Computed values

| crystal | symmetry | case | method | change in the relaxation volume on pairing [Å³] | largest displacement of a host atom [Å] | Bader charge of H [e] | shortest H-Ru distance [Å] | Bader charge of S [e] | shortest S-Ru distance [Å] |
|---|---|---|---|---|---|---|---|---|---|
| Ru | P63/mmc | H-S pair (interstitial H and S on Ru's site), 96-site supercell, 4.29 Å apart, sharing 1 host neighbour, H beside 6 Ru | r2SCAN | 0.0 | 0.07 | -0.20 | 1.91 | -0.54 | 2.35 |